[DFT-HSE06] In3NP2 (space group No. 119), P-site Te, site fraction 1/10: substitutional energy = 0.66 eV
[DFT (LDA)] ScTi2InC (space group No. 123): average DOS within approximately ±0.4 eV of the Fermi level = 0.700 states/eV per atom
[DFT-r2SCAN] HfIr2In (space group No. 139), (100)-oriented surface, 4.3 Å thick film (remark: doubtful): average DOS within approximately ±0.2 eV of the Fermi level = 0.675 states/eV per atom
[N12] V8Sn (space group No. 139), (101)-oriented surface, 11.5 Å thick film: average DOS within approximately ±0.2 eV of the Fermi level = 1.227 states/eV per atom
[DFT-PBEsol] δ-Pd2Al3 (space group P-3m1), Li substituting for Pd, 1 in 18: average DOS within approximately ±0.4 eV of the Fermi level = 0.245 states/eV per atom
[DFT-HSE06] PtSeTe (space group No. 11), (010)-oriented surface, 9.8 Å thick film: electron work function = 5.07 eV
[DFT-r2SCAN] ZrTiGeSi3 (space group No. 5), (100)-oriented surface, 6.5 Å thick film: mean nearest-neighbour distance = 2.534 Å, slab thickness between the outermost nuclei = 4.746 Å, shortest interatomic distance = 2.417 Å
[DFT-HSE06] PdAuIn2 (space group No. 164): calculated band-gap energy = 0.00 eV